DFT results

At the r2SCAN+rVV10 level, Cl3 Tl1 V1 (Pnma) shows a density ρ of 4.99 g/cc, an energy relative to competing phases of -27 meV atom⁻¹ and a cohesive energy of 3.82 eV/atom. At the DFT (PBE) level, double perovskite Ba$_2$NdMoO$_6$ (I4/m) (remark: 4f moments left out) shows a maximum magnetic moment on an individual atom of 0.15 μB, a net magnetization of 0.02 T, an abs((N_↑ − N_↓)/(N_↑ + N_↓)) at E$_F$ of 13 % and a FM stabilisation energy against the most favourable competing order of 1 meV per magnetic atom. At the DFT (r2SCAN) level, NaMnS2 (I-42d) shows a cell volume per atom of 20.9 Å³ per atom. According to vdW-DF-cx, Ag3TaSe4 (I-42m) has a net spin moment of 0.00 μB per atom.